We ran GGA-PBEsol on wurtzite GaN doped with Be on 12.5% of cation sites and charge-compensated by vacancies on 4.17% of the N sites (stress-free, one quasi-random Ga42Be6N46 cell) (remark: not checked against measurements) and found that its kt² is 1.5 %. We ran optB88-vdW//rev-vdW-DF2 on splitting of adsorbed cyclo[CH(SiI)CHCHCHCH] into adsorbed Cp and adsorbed SiI on the Si-terminated (101̄2) facet of NbSi₂ (remark: not checked against measurements; a pose with a barely broken bond is lower) and found that its ΔE of reaction with adsorbates at infinite separation is -0.30 eV. When interstitial Ge in zinc-blende SiGe (F-43m) (an ordered alloy, net spin 0 μB at charge +2 and 1 μB at charge +1) is calculated with DD-r²SCAN (remark: one charge is never the lowest (negative U)), the mass-weighted displacement ΔQ between charge states +2 and +1 is 1.82 amu^½ Å and the largest atom displacement on changing charge state, +2/+1 is 0.08 angstrom. We ran ωB97M-V//ωB97X-D3(BJ) on gaseous WI⁻ (quintet, anion of: tungsten monoiodide) (remark: a ground state's spin is unsure) and found that its spin-state splitting Eel(septet) − Eel(quintet) is 0.21 eV.